| Formula | System | Method | Remark | Bond dissociation energy (BDE) at 0 K [eV] |
|---|---|---|---|---|
| removal of the hexamethyldisilazide ligand from PH2(hmds) in the gas phase, leaving PH2 | hmds: bis(trimethylsilyl)amido | r2SCAN-D4//ωB97X-D3(BJ) | not checked against measurements | 3.06 |
| reaction Cr(OAc)3(g) → Cr(OAc)2(g) + OAc(g) | - | PBE0-D3(BJ)//ωB97X-D3(BJ) | not checked against measurements | 3.36 |
| gas-phase dissociation HfCp(OH)2 → Hf(OH)2 + Cp | - | CCSD(T)//ωB97X-D3(BJ) | not checked against measurements | 4.12 |
| the gas-phase dissociation TeMe(OtBu) → TeMe + OtBu | - | ωB97M-V//ωB97X-D3(BJ) | not checked against measurements | 2.15 |
| gas-phase dissociation Se(OH)(OtBu) → Se(OtBu) + OH | - | B2GP-PLYP-D3(BJ)//ωB97X-D3(BJ) | not checked against measurements | 2.79 |
| gas-phase dissociation Si(CH2SiMe3)Cl3 → SiCl3 + CH2SiMe3 | - | CCSD(T)//ωB97X-D3(BJ) | not checked against measurements | 4.10 |
| gas-phase dissociation Cu(dmae)2 → Cu(dmae) + dmae | dmae: 2-dimethylaminoethoxo | r2SCAN-D4//ωB97X-D3(BJ) | not checked against measurements | 3.76 |
| gas-phase dissociation BMe2(Me-amd) → BMe2 + Me-amd | Me-amd: N,N'-dimethylacetamidinato | ωB97M-V//ωB97X-D3(BJ) | not checked against measurements | 5.15 |